DFT results

formula & space group & system & method & remark & result \\
\hline
AlBN2 & P-6m2 & - & GW (G0W0@PBEsol) & - & calculated E$_g$ (direct) 4.002 eV \\
CuMo$_9$Ti$_2$ & #12 & +1.12% [100]/[001] shear strain & PBEsol & - & average distance from each atom to its closest neighbor 2.650 Å; min. Ti–1NN distance 2.647 Å; maximum distance from Ti to its first-shell neighbors 3.189 Å \\
RhNiCu & I4mm & - & PBEsol & - & DOS near E$_F$ (about ±0.2 eV) 1.340 states/eV per atom; mean Fermi velocity ⟨v$_F$⟩ 2.637 10⁵ m/s; electron spin polarization in an energy window around E$_F$ -35.87 %; maximum local spin moment 0.644 μB \\
delafossite CuO$_2$Rh & #166 & +1.5% [0001]/[1$\bar{1}$00] shear strain & PBEsol & doubtful & hole effective mass m$_h$* harmonically averaged over directions 1.955 mₑ \\